Calculated properties

| formula | theory | remark | result |
|---|---|---|---|
| cubic BaSnO3 (110) with an orthorhombic Zn2SnO4 (001) [spinel (100)] overlayer, lattice match 2 | r2SCAN+rVV10 with HSE06 band edges | - | valence offset (film less substrate) 0.874 eV; conduction offset (film less substrate) 1.11 eV |
| trigonal La2O2Se (0001) on top of hexagonal MoS2 (0001), lattice match 2 | r2SCAN+rVV10 | - | work of separation 0.407 J/m²; shortest distance across 2.92 Å; interface dipole -0.314 eV |
| Ibam Ba2ZnAs2(010) on Pm-3m Ca3PN(100), fit 2 | r2SCAN+rVV10 | - | work of separation 0.769 J/m²; shortest distance across 2.58 Å; interface dipole -0.338 eV |
| film of hexagonal LiPd (10-10) on rhombohedral B (11-20) | r2SCAN+rVV10 with HSE06 band edges | this method failed a lab check: a barrier's change between two metals on one substrate | electron barrier 2.02 eV; hole barrier 0.0315 eV |
| P63/mmc WS2(0001) on P63/mmc GaSe(0001) | r2SCAN+rVV10 | - | work of separation 0.251 J/m²; shortest distance across 3.52 Å; interface dipole 0.0482 eV |
| hexagonal Cr2AlC (0001) on top of InSe (0001) (P-6m2) | r2SCAN+rVV10 | - | shortest distance across 2.31 Å; interface dipole -0.326 eV |
| NbSi2 on AlP(110) | r²SCAN | - | interface energy 1.66 J/m² |
| cubic ScS (100) on top of tetragonal MoSi2 (001) | r2SCAN+rVV10 | - | work of separation 1.84 J/m²; shortest distance across 2.70 Å; contact potential -1.69 eV |